DFT results

| compound | symmetry | case | theory | remark | effective mass of electrons [m₀] |
|---|---|---|---|---|---|
| Ge1 S1 | - | 2D form, biaxially strained in plane by +1.2% | DFT-PBEsol | doubtful | 0.19 |
| Al1 In1 O3 | C2/m, no. 12 | - | DFT-PBEsol | - | 0.25 |
| LaAgTa2O7 | I-4m2 | -3% uniaxial strain along [110], other dimensions held | DFT-PBEsol | - | 0.50 |
| H2 Ni1 O5 S1 | C2/c, no. 15 | -1% [001] uniaxial strain | DFT-PBE | doubtful | 4.18 |